First-principles data

LaMnNiGe2 in I-4m2
functional: r²SCAN
m(La): 0.04 μB
m(Mn): 3.65 μB
m(Ni): 0.32 μB
m(Ge): -0.05 μB

hexagonal Cu3Ni2Eu in P6/mmm, no. 191
functional: r²SCAN
m(Eu): 6.62 μB
m(Ni): -0.13 μB

triclinic C16H20MnN8O6 in P-1, no. 2
functional: r2SCAN+rVV10
m(Mn): 4.10 μB

tetragonal CuCe2O2Se2 in P42/nmc, no. 137
functional: r²SCAN
m(Ce): 0.56 μB
m(Cu): -0.06 μB
m(O): -0.03 μB
m(Se): -0.04 μB

orthorhombic Fe5La2B4 in Fmmm, no. 69
functional: r²SCAN
m(La): -0.06 μB

monoclinic PuBO3 in P21/m, no. 11
functional: r²SCAN
m(Pu): 4.44 μB

rhombohedral FeCuBi2O6 in R3, no. 146
functional: r2SCAN+U
m(Cu): -0.91 μB
m(Fe): 3.78 μB

ZnNi2O4 in I41/a
functional: r2SCAN+U
m(Ni): 1.00 μB

K4PaPu3Te8 in R-3m
functional: r2SCAN+rVV10
m(Pa): 1.16 μB
m(Pu): 5.16 μB

trigonal NpLiCsCl6 in P-31c, no. 163
functional: r2SCAN+U
m(Np): 2.88 μB

triclinic NiMg7Si4O16 in P-1, no. 2
functional: r2SCAN+U
m(Ni): 1.70 μB

MgInPuCl6 in P-31c
functional: r2SCAN+U
m(Pu): 4.72 μB

tetragonal Rh3MnTi2 in P4/mmm, no. 123
functional: r²SCAN
m(Mn): 4.07 μB

tetragonal Pt9RuCr2 in P4/mmm, no. 123
functional: r²SCAN
m(Cr): 3.17 μB
m(Ru): -1.97 μB

tetragonal Bi5InSr8 in I-4, no. 82
functional: r2SCAN+rVV10
m(In): 0.62 μB

monoclinic BaCuSe2O6 in P21/c, no. 14
functional: r2SCAN+U
m(Cu): 0.70 μB

tetragonal ZnRu2Hf in P4/mmm, no. 123
functional: r²SCAN
m(Hf): -0.05 μB
m(Ru): 0.34 μB

monoclinic TiAlCa2O5 in Cc, no. 9
functional: r2SCAN+U
m(Ti): 0.67 μB

tetragonal Fe2ZrB2 in I4/mmm, no. 139
functional: r²SCAN
m(Zr): -0.05 μB
m(Fe): 2.08 μB
m(B): -0.06 μB

monoclinic PuBaNa2Cl8 in P2/m, no. 10
functional: r2SCAN+rVV10
m(Pu): 3.98 μB

Fr3CrF7 in Pbam
functional: r2SCAN+U
m(Cr): 1.63 μB

rhombohedral PuKN2 in R-3m, no. 166
functional: r²SCAN
m(Pu): 3.12 μB
m(N): -0.27 μB

monoclinic Pu2AgNa3S6 in C2/m, no. 12
functional: r²SCAN
m(Ag): -0.04 μB
m(Pu): 4.06 μB

MgNi3B in Pm-3m
functional: r²SCAN
m(Ni): 0.17 μB

monoclinic PuBa2KO6 in P21/c, no. 14
functional: r2SCAN+U
m(Pu): 1.25 μB

triclinic C22H24Eu2O16 in P-1, no. 2
functional: r2SCAN+rVV10
m(Eu): 5.95 μB

monoclinic Ga3PuB4O12 in C2, no. 5
functional: r²SCAN
m(Pu): 4.44 μB

orthorhombic Np2FeN3 in Immm, no. 71
functional: r²SCAN
m(Fe): -2.21 μB
m(Np): 2.88 μB

trigonal V2GdRb3O8 in P-3m1, no. 164
functional: r²SCAN
m(Gd): 6.85 μB

orthorhombic UMnRbSe3 in Cmcm, no. 63
functional: r2SCAN+rVV10
m(Mn): 4.04 μB
m(U): -2.41 μB

rhombohedral CrTl2RbBr6 in R-3, no. 148
functional: r2SCAN+U+rVV10
m(Cr): 2.90 μB

NpTiI6 in P-31m
functional: r2SCAN+U+rVV10
m(Np): 3.81 μB
m(Ti): -0.91 μB